Computed values

| compound | symmetry | case | theory | result |
|---|---|---|---|---|
| Co2Ir2NiAg | Amm2 | - | r²SCAN | N(E) within ~0.2 eV of E_F 0.783 states/eV per atom; spin polarisation of the electronic states near the Fermi level -22.77 %; maximum spin magnetic moment on a single atom 2.122 Bohr magnetons |
| InAl3N3Sb | Cm | - | MS-PBEl | average volume per atom 16.2 Å3/atom |
| NiCu4In3 | P3m1 | - | PBEsol | formation energy 0.28 eV per atom |
| MnNi2 | C2/m | +0.75% uniaxial strain along [010] | r²SCAN | lattice constant a 4.303 Å; cell parameter along the b axis 7.729 Å; unit-cell edge length c 2.548 Å; volumetric mass density 8.341 g/cm³; mean nearest-neighbor separation 2.494 Å; d_min(Mn–first shell) 2.522 Å |